Calculated properties

According to PBE+U, Li3Ni4O4F3 (I4/mmm, tetragonal) has a cell length a of 2.949 Å and a unit cell dimension c of 29.03 Å.
At the PBE+rVV10L level, SnSeTe (P3m1) (at 2 GPa) shows a cell volume per atom of 26.9 Å³/atom.